DFT results

At the r²SCAN+rVV10 level, Be/Sn co-substituted AlN in the layered hexagonal phase, kept flat, with cation-site fractions of 25% and 25%, respectively (no applied stress, one SQS realization with cell contents Al24Be12Sn12N48) (remark: not checked against measurements) shows an energy relative to the wurtzite phase of 300.3 meV per formula unit. At the PBEsol level, rs-GaN with 12.5 cation% Be and 12.5 cation% Ti (no applied stress, one SQS realization with cell contents Ga36Be6Ti6N48) (remark: the same calculation in r2SCAN+rVV10 missed its lab check) shows an energy relative to the wurtzite phase of 637.9 meV per formula unit. According to r²SCAN+rVV10, rock salt Al0.67Sc0.33N with C on 4.17% of the anion sites and O on 4.17% of the anion sites (no applied stress, one SQS realization with cell contents Al32Sc16C2N44O2) (remark: this method missed its lab check) has an energy relative to the wurtzite phase of 118.1 meV per formula unit. According to LDA, rs-Al0.75Sc0.25N with 2.08 cation% Mg and 2.08 cation% Si (no applied stress, one SQS realization with cell contents Al34Sc12SiMgN48) (remark: the same calculation in r2SCAN+rVV10 missed its lab check) has an energy relative to the wurtzite phase of 57.6 meV per formula unit.